| formula | symmetry | case | method | remark | work function Φ [eV] | experiment |
|---|---|---|---|---|---|---|
| BaVS₃ | - | (110) film, approximately 11 Å thick, with Te on the outermost S sites | vdW-DF-cx | - | 4.00 | - |
| Y₃Ni₂Si₂ | #71 | (010) face, slab thickness = 6.1 Å | LDA | - | 3.83 | - |
| LaAuAs | #156 | (112̄0) face, slab thickness = 11.0 Å | MS-PBEl | - | 3.95 | - |
| CoO | P63mc | (11-20) surface, 8.6 Å film | BEEF-vdW | not the ground state | 5.41 | CoO (Fm-3m): work function = 4.6 eV (photoemission spectroscopy) |
| MgZrRh | Pnma | (100) surface, 11.1 Å film | r2SCAN | - | 3.70 | - |
| La6PSb5 | C2/m | (010) surface, 20.3 Å film | LDA | - | 3.96 | - |
| D022 NbAl₃ | - | (100) face, slab thickness = 7.6 Å | vdW-DF-cx | - | 4.13 | - |
| TaNb₂Ru₅ | #55 | (100) face, slab thickness = 5.4 Å | HSE06 | - | 4.16 | - |
| Pt₃Au | #47 | (110) face, slab thickness = 11.4 Å | r²SCAN+SOC | - | 5.65 | - |
| Zr₃Ti₂Zn | - | (110) film, approximately 9 Å thick, with V on the outermost Ti sites | PBEsol | - | 3.95 | - |
| GaBNP | - | Zn replacing Ga (Zn_Ga) in a sheet, site fraction 1/8 | r2SCAN | doubtful | 5.61 | - |
| MgAgZn₂ | #119 | (100) face, slab thickness = 4.1 Å | HSE06 | doubtful | 3.69 | - |